Computed values

B2GP-PLYP-D3(BJ)//ωB97X-D3(BJ) run on WO2⁺ + Cl + 2e⁻ channel in electron ionization of gaseous WO2Cl (remark: not checked against measurements) finished: 0 K thermochemical threshold energy = 13.48 eV
ωB97M-V//ωB97X-D3(BJ) run on electron-impact dissociative attachment of AgCl(C2H4) gas forming Ag(C2H4) and Cl⁻ (remark: not checked against measurements) finished: 0 K thermochemical threshold energy = 0.71 eV
CCSD(T)//ωB97X-D3(BJ) run on gas-phase ion-pair formation e⁻ + NiPr → iPr⁻ + N⁺ + e⁻, parent molecule: isopropylnitrene (remark: not checked against measurements) finished: 0 K thermochemical threshold energy = 17.70 eV
PBE0-D3(BJ)//ωB97X-D3(BJ) run on the gas-phase dissociative ionization e⁻ + HfO(OH)2 → HfO(OH) + OH⁺ + 2 e⁻ (remark: not checked against measurements) finished: 0 K thermochemical threshold energy = 17.92 eV
B2GP-PLYP-D3(BJ)//ωB97X-D3(BJ) run on the gas-phase dissociative electron attachment e⁻ + MoF5(NHMe) → MoF4(NHMe)⁻ + F (remark: not checked against measurements) finished: 0 K thermochemical threshold energy = 1.05 eV
PBE0-D3(BJ)//ωB97X-D3(BJ) run on gas-phase dissociative electron attachment e⁻ + LiCp → Li + Cp⁻ (remark: not checked against measurements) finished: 0 K thermochemical threshold energy = 1.79 eV
B2GP-PLYP-D3(BJ)//ωB97X-D3(BJ) run on gas-phase dissociative attachment (e + HfCl3(OH) → OH + HfCl3⁻) (remark: not checked against measurements) finished: 0 K thermochemical threshold energy = 4.48 eV
r2SCAN-D4//ωB97X-D3(BJ) run on gas-phase dissociative electron attachment e⁻ + InMe3(OH2) → InMe3⁻ + H2O (remark: not checked against measurements) finished: 0 K thermochemical threshold energy = 0.08 eV